DFT results

At the PBEsol level, CaMg2 (P63/mmc) shows a N(E) within ~0.4 eV of EF of 0.665 states/eV per atom.
According to LDA, the (11-20) surface of HfNbN2 (P-3m1) (7.5 Å film) has an average nearest-neighbor distance ⟨dNN⟩ of 2.104 Å, a separation of the film's two opposite outermost atomic planes of 6.071 Å and a shortest nearest-neighbor distance of 1.994 Å.